{"compound": "monoclinic KCo(SeO4)2", "space_group": "C2/m", "method": "HSE06 hybrid DFT", "max. abs. magnetic moment per Co atom (within atomic spheres) [μB]": 3.14}
{"compound": "tetragonal Rb3AgF7", "space_group": "P4/mbm", "method": "HSE06 hybrid DFT", "max. abs. magnetic moment per Ag atom (within atomic spheres) [μB]": 0.39, "max. abs. magnetic moment per F atom (within atomic spheres) [μB]": 0.16}
{"compound": "NiTeI2", "space_group": "P21/m", "method": "HSE06 hybrid DFT", "max. abs. magnetic moment per Ni atom (within atomic spheres) [μB]": 1.40, "max. abs. magnetic moment per I atom (within atomic spheres) [μB]": 0.11}
{"compound": "triclinic CaCuP2O7", "space_group": "P-1", "method": "HSE06 hybrid DFT", "max. abs. magnetic moment per Cu atom (within atomic spheres) [μB]": 0.79}
{"compound": "monoclinic Na2Ni2B12O21", "space_group": "C2/c", "method": "HSE06 hybrid DFT", "max. abs. magnetic moment per Ni atom (within atomic spheres) [μB]": 1.72}
{"compound": "Cs3Be2F8", "space_group": "R-3m", "method": "HSE06 hybrid DFT", "max. abs. magnetic moment per F atom (within atomic spheres) [μB]": 0.15}
{"compound": "La2MgMnO6", "space_group": "R-3", "method": "HSE06 hybrid DFT", "max. abs. magnetic moment per Mn atom (within atomic spheres) [μB]": 2.59}
{"compound": "monoclinic Ce4CBr4Cl", "space_group": "C2/m", "method": "HSE06 hybrid DFT", "max. abs. magnetic moment per Ce atom (within atomic spheres) [μB]": 1.01}
{"compound": "trigonal AgZnF6", "space_group": "P-31c", "method": "HSE06 hybrid DFT", "max. abs. magnetic moment per Ag atom (within atomic spheres) [μB]": 0.40, "max. abs. magnetic moment per F atom (within atomic spheres) [μB]": 0.20}
{"compound": "PbPdF5", "space_group": "C2/c", "method": "HSE06 hybrid DFT", "max. abs. magnetic moment per Pd atom (within atomic spheres) [μB]": 0.58}
{"compound": "rhombohedral CdMn2TiO6", "space_group": "R3", "method": "HSE06 hybrid DFT", "max. abs. magnetic moment per Mn atom (within atomic spheres) [μB]": 4.13}
{"compound": "monoclinic Y2AlCrO6", "space_group": "P21/c", "method": "HSE06 hybrid DFT", "max. abs. magnetic moment per Cr atom (within atomic spheres) [μB]": 2.43}
{"compound": "monoclinic Na2Mn2(C2O4)3·2H2O", "space_group": "P21/c", "method": "HSE06 hybrid DFT", "max. abs. magnetic moment per Mn atom (within atomic spheres) [μB]": 4.26}
{"compound": "Bi6VO8(PO4)2", "space_group": "C2", "method": "HSE06 hybrid DFT", "max. abs. magnetic moment per V atom (within atomic spheres) [μB]": 0.78}
{"compound": "monoclinic ZnTi9S16", "space_group": "Pc", "method": "HSE06 hybrid DFT", "max. abs. magnetic moment per Ti atom (within atomic spheres) [μB]": 0.70}
{"compound": "monoclinic C2N3S3", "space_group": "P21/c", "method": "HSE06 hybrid DFT", "max. abs. magnetic moment per N atom (within atomic spheres) [μB]": 0.31}
{"compound": "rhombohedral CoMn3O8", "space_group": "R-3m", "method": "HSE06 hybrid DFT", "max. abs. magnetic moment per Mn atom (within atomic spheres) [μB]": 2.69, "max. abs. magnetic moment per Co atom (within atomic spheres) [μB]": 1.13}
{"compound": "monoclinic NiFe2Br8", "space_group": "C2/m", "method": "HSE06 hybrid DFT", "max. abs. magnetic moment per Fe atom (within atomic spheres) [μB]": 3.89, "max. abs. magnetic moment per Ni atom (within atomic spheres) [μB]": 1.62, "max. abs. magnetic moment per Br atom (within atomic spheres) [μB]": 0.18}
{"compound": "monoclinic NaTl2WF6", "space_group": "C2/m", "method": "HSE06 hybrid DFT", "max. abs. magnetic moment per W atom (within atomic spheres) [μB]": 1.48}
{"compound": "CuMn(PO4)2", "space_group": "P1", "method": "HSE06 hybrid DFT", "max. abs. magnetic moment per Mn atom (within atomic spheres) [μB]": 3.25, "max. abs. magnetic moment per Cu atom (within atomic spheres) [μB]": 1.19, "max. abs. magnetic moment per O atom (within atomic spheres) [μB]": 0.13}
{"compound": "monoclinic Ba2Nd2Co4O11", "space_group": "P2/m", "method": "HSE06 hybrid DFT", "remark": "4f moments left out", "max. abs. magnetic moment per Co atom (within atomic spheres) [μB]": 2.76, "max. abs. magnetic moment per O atom (within atomic spheres) [μB]": 0.15}
{"compound": "monoclinic NiSn3(PO4)4", "space_group": "Pm", "method": "HSE06 hybrid DFT", "max. abs. magnetic moment per Ni atom (within atomic spheres) [μB]": 1.75}
{"compound": "rhombohedral Sr3CdRhO6", "space_group": "R-3c", "method": "HSE06 hybrid DFT", "max. abs. magnetic moment per Rh atom (within atomic spheres) [μB]": 0.58}
{"compound": "monoclinic TlCuScCl6", "space_group": "C2", "method": "HSE06 hybrid DFT", "max. abs. magnetic moment per Cu atom (within atomic spheres) [μB]": 0.66}